We ran MACE-MPA-0 (machine-learned potential) on NiAg2CuIn2 in P3m1 (-4.5% biaxial strain in the (0001) plane, other dimensions held) and found that its energy relative to the unstrained cell is 58.23 meV/atom and its mean in-plane stress, positive in tension is -14.09 GPa.
When Hg7O3Cl2 in Pbcm (+2% biaxial strain in the (001) plane, other dimensions held) is calculated with GGA-PBEsol, the calculated smallest direct gap is 0.992 eV.
When orthorhombic GaMn₅ in Cmmm, #65 (biaxial ε∥ = +1%, (001) plane) is calculated with GGA-PBEsol, the longest distance from Ga to its first shell of neighbours is 2.978 Å and the strain normal to the (001) plane is -0.831 %.
We ran r2SCAN meta-GGA on hexagonal C₂MnW in P6₃/mmc, #194 (remark: doubtful: a missing or small moment may come from starting with too little spin, or none) and found that its elastic constant C33 is 875.9 GPa and its elastic constant C44 is 286.9 GPa.
We ran PET-OMAD-S (machine-learned potential) on Cd4MgS4Te in Imm2 and found that its volume is 26.0 Å³/atom.
We ran GGA-PBEsol on tetragonal BrCl₆Cs₂Cu in I4/mmm, #139 and found that its mean electron effective mass is 0.25 m_e.
When SrCo3O4 in P4/mmm is calculated with MACE-MPA-0 (machine-learned potential), the volume is 14.5 Å³/atom.
We ran TASK on CdSnS in P3m1 and found that its density of states within about 0.2 eV of the Fermi level is 0.286 states/eV per atom and its mean Fermi velocity is 7.555 10⁵ m/s.
We ran GGA-PBEsol on monoclinic Cd₂MgO₅Sn₂ in Cm, #8 and found that its calculated smallest direct gap is 1.273 eV.
We ran DFT-LDA on cubic GaNiPtRh in F-43m, #216 (biaxial ε∥ = +2.25%, (110) plane) and found that its net magnetic moment is 0.20 μB/atom.
When tetragonal In₂SSn in I-42d, #122 (+4.5% biaxial strain in (001), no Poisson relaxation) is calculated with MACE-MPA-0+D3(BJ) (machine-learned potential), the energy relative to the unstrained cell is 36.78 meV/atom and the mean in-plane stress, positive in tension is 3.848 GPa.
When monoclinic Cu₂O₈Ti₃ in C2/m, #12 is calculated with SevenNet-l3i5 (machine-learned potential), the shear modulus (Hill average) is 51.82 GPa, the Young's modulus (Hill average) is 134.9 GPa, the Poisson's ratio (Hill average) is 0.302, the longitudinal speed of sound in a polycrystal is 6.381 km/s, the transverse speed of sound in a polycrystal is 3.399 km/s and the elastic Debye temperature is 503.1 K.
When tetragonal Hg₂S₂SnTe in I4/mmm, #139 is calculated with GGA-PBEsol, the density of states within about 0.2 eV of the Fermi level is 0.296 states/eV per atom.
When monoclinic Cu₂SSnTe₃Zn in Cm, #8 is calculated with MACE-MPA-0 (machine-learned potential), the lowest optical phonon at the zone centre (negative if imaginary) is 51.94 cm⁻¹.
We ran GGA-PBEsol on AgGe2Te3 in C2/m (C2/m order) and found that its volume is 24.5 Å³/atom.
We ran GGA-PBEsol on cubic Hf₃NV in Pm-3m, #221 and found that its density of states within about 0.2 eV of the Fermi level is 0.759 states/eV per atom, its shear modulus (Hill average) is 103.1 GPa, its Young's modulus (Hill average) is 259.1 GPa, its elastic constant C11 is 311.6 GPa, its elastic constant C12 is 109.8 GPa and its elastic constant C44 is 104.6 GPa.